Cs₂Li₂CdHgSe₄ [C222, no. 21]; HSE12s (remark: doubtful: it includes the strain energy of another functional's geometry); energy of mixing from CsLiHgSe2 and CsLiCdSe2 in the I-4m2 structure: 0.069 meV/atom